According to ωB97X-D3(BJ), the transition state for the gas-phase protolysis reaction SiBr3OCH3 + CH3OH → SiBr2(OCH3)2 + HBr (singlet PES) has an incipient H–Br bond distance of 1.96 Å and a Mayer bond order (MBO) of the H–Br bond being formed of 0.28. At the ωB97X-D3(BJ) level, an intermediate of the proton-transfer (protolysis) reaction W(OH)3Br2 + H2O → W(OH)4Br + HBr in the gas phase (doublet, whose only reacting bonds are the old H-O and the new W-O) shows a H-Br internuclear distance for the bond formed in going from reactants to products of 1.99 Å and a MBO(H–Br) for the bond formed during the reaction of 0.32. At the ωB97X-D3(BJ) level, the reactant adduct in the vapor-phase protolysis step Ti(NH2)3Br + NH3 → Ti(NH2)4 + HBr (in the singlet electronic state) shows a H-Br internuclear distance for the bond formed in going from reactants to products of 3.04 Å and a MBO(H–Br) for the bond formed during the reaction of 0.00. At the ωB97X-D3(BJ) level, the reactant adduct in the vapor-phase protolysis step ScBr2I + HI → ScBrI2 + HBr (in the singlet electronic state) shows a H-Br internuclear distance for the bond formed in going from reactants to products of 4.23 Å and a MBO(H–Br) for the bond formed during the reaction of 0.00. At the ωB97X-D3(BJ) level, the transition state for gas-phase addition of HBr to WOF4 to form W(OH)BrF4 (singlet PES) shows a r_H–Br (breaking bond) of 1.61 Å, a MBO of the breaking H–Br bond of 0.62, an incipient W–Br bond distance of 2.74 Å, a Mayer bond order (MBO) of the W–Br bond being formed of 0.55, an incipient H–O bond distance of 1.34 Å and a Mayer bond order (MBO) of the H–O bond being formed of 0.30. According to ωB97X-D3(BJ), the reactant adduct in the vapor-phase protolysis step SiBr2(NH2)2 + NH3 → SiBr(NH2)3 + HBr (in the singlet electronic state) has a H-Br internuclear distance for the bond formed in going from reactants to products of 2.58 Å and a MBO(H–Br) for the bond formed during the reaction of 0.04.